Computed values

Compound  Space group  Method  Remark  Total magnetic moment per atom [μ_B/atom]
C15 Pt2La  -  optB86b-vdW  -  0.00
hexagonal Ni2P  -  PBE0  -  0.00
Rh3Th7  P63mc  BEEF-vdW  -  0.00
MnI2  P-3m1  PBE+D3  D3 may have made this false; in its own antiferromagnetic order  0.00
Ni31Si12  P321  HSE06 hybrid DFT  -  0.00
TiAl3-type Pd3Ta  -  GGA-PBEsol  -  0.00
Ir2EuSi2  I4/mmm  RPBE  -  1.36
cubic Co3O4  -  r2SCAN+U  in its own antiferromagnetic order  0.00
W3Eu2O12  C2/c  r2SCAN+D4  -  0.71
Gd2O3  Ia-3  r2SCAN+D4  -  0.00
rock-salt VO  Fm-3m  GGA-PBE  in its own antiferromagnetic order  0.00
spinel Co3S4  -  r2SCAN+rVV10  in its own antiferromagnetic order  0.00
CsCl-type RhY  -  HSE06+D3  -  0.00
CoSb2O6  P42/mnm  r2SCAN0  in its own antiferromagnetic order  0.00
spinel LiTi2O4  Fd-3m  optB88-vdW  -  0.00
GaMo4S8  F-43m  SCAN  -  0.08